{"formula": "MgNa6S4", "sg": "P6_3mc", "case": "sulfur self-interstitial (S_i)", "xc": "DFT-HSE06", "remark": "further charges may be stable", "transition level above valence band (+2/+1) [eV]": 0.46, "transition level below conduction band (+2/+1) [eV]": 3.10, "transition level above valence band (+1/0) [eV]": 0.47, "transition level below conduction band (+1/0) [eV]": 3.09, "transition level above valence band (0/-2) [eV]": 2.62, "transition level below conduction band (0/-2) [eV]": 0.94}
{"formula": "Mg2SeS", "sg": "P3m1", "case": "Mg vacancy, site 1a at 0 0 0", "xc": "r2SCAN with HSE06 band edges", "unpaired electrons (charge -1)": 1, "unpaired electrons (charge -2)": 0.00}
{"formula": "Ba3SrO4", "sg": "Cmmm", "case": "La on Ba's site, site 4f at 0.25 0.25 0.5", "xc": "r2SCAN with HSE06 band edges", "remark": "further charges may be stable; Its formation energy is below zero at every Fermi level, so either the crystal takes up this defect in bulk, or a competing phase that would limit it isn't listed", "transition level above valence band (+1/0) [eV]": 3.40, "transition level below conduction band (+1/0) [eV]": 0.00}
{"formula": "Sn3In4O12", "sg": "P1", "case": "tin self-interstitial (Sn_i)", "xc": "DD-RSH-CAM", "remark": "further charges may be stable", "transition level above valence band (+4/+3) [eV]": 3.62, "transition level below conduction band (+4/+3) [eV]": 0.14, "transition level above valence band (+3/+2) [eV]": 3.68, "transition level below conduction band (+3/+2) [eV]": 0.08, "transition level above valence band (+2/+1) [eV]": 3.72, "transition level below conduction band (+2/+1) [eV]": 0.04}
{"formula": "BeCdSi2P4", "sg": "I-4", "case": "(100) surface, ending in 2 P over BeCdSi2", "xc": "DFT-r2SCAN", "filled surface states above valence top [eV]": 0.32, "tensile surface stress averaged over directions [N/m]": 1.4}
{"formula": "Au2NiF8", "sg": "P2_1/c", "xc": "r2SCAN+U", "net moment [μB/atom]": 0.00}
{"formula": "Zn2Li3SbO6", "sg": "C2/m", "case": "nitrogen-on-oxygen substitution (N_O), 8j, frac. coords. 0.23 0.34 0.74", "xc": "r2SCAN with HSE06 band edges", "transition level above valence band (0/-1) [eV]": 1.98, "transition level below conduction band (0/-1) [eV]": 2.57}
{"formula": "ZrY5N6", "sg": "C2/m", "case": "(0 1 0) facet, Y2N2-terminated, with YZrN2 beneath", "xc": "DFT-r2SCAN", "tensile surface stress averaged over directions [N/m]": 0.5}
{"formula": "NbSrF7", "sg": "P2_1/m", "case": "neutral strontium monovacancy (V_Sr), in the strontium-rich limit", "xc": "DFT-r2SCAN", "defect formation energy [eV]": 15.54}
{"formula": "wurtzite AlN", "sg": "P6_3mc", "case": "interstitial ruthenium (Ru_i), defect formation energy minimized over growth conditions", "xc": "r2SCAN with HSE06 band edges", "formation energy with Fermi level in mid gap [eV]": 7.91}
{"formula": "KAu(IO3)4", "sg": "C2", "case": "O vacancy, site 4c at 0.03 0.43 0.2", "xc": "r2SCAN with HSE06 band edges", "remark": "further charges may be stable", "zero phonon line (electron capture at charge +1) [eV]": 2.01, "relaxation energy (electron capture at charge +1) [eV]": 0.86, "mean phonon energy (electron capture at charge +1) [meV]": 47, "lower bound on the Huang Rhys factor (electron capture at charge +1)": 18.3, "classical barrier to nonradiative capture (electron capture at charge +1) [eV]": 0.39, "emission peak if radiative (electron capture at charge +1) [eV]": 1.16}
{"formula": "zinc-blende GaP", "case": "tantalum diffusing interstitially, q = +2, unpaired electrons: 3", "xc": "RPA+ on HSE06's orbitals", "remark": "If the spin changes on the way, to 1 unpaired electrons, the barrier in r2SCAN could be as low as 1.89 eV; If the spin changes on the way, to 1 unpaired electrons, the barrier in HSE06 could be as low as 2.06 eV", "migration barrier (in all three dimensions) [eV]": 2.27}
{"formula": "ilmenite-type SnTiO3", "case": "(0001) facet, Sn-terminated, with 3 O beneath, from the bulk band edges", "xc": "r2SCAN+rVV10", "electron affinity [eV]": 3.41}
{"formula": "ZnSnSbAs", "sg": "Cc", "case": "self-trapped hole", "xc": "r2SCAN+rVV10", "remark": "no self-trapped carrier was found", "trapping energy [eV]": 0.00}
{"formula": "Mo3FeS4", "sg": "P-1", "case": "(1 0 0) facet, Fe-terminated, with S beneath, from the bulk band edges", "xc": "DFT-HSE06", "electron affinity [eV]": 3.99}
{"formula": "quartz (SiO2)", "sg": "P3_221", "case": "hydrogen–arsenic defect pair (H_i–As_Si)", "xc": "DFT-HSE06", "binding energy (positive if they attract) (Fermi level at mid-gap) [eV]": 2.28, "binding energy (positive if they attract) (Fermi level at the conduction band's bottom) [eV]": -0.42, "binding energy (positive if they attract) (between neutral defects) [eV]": 4.51}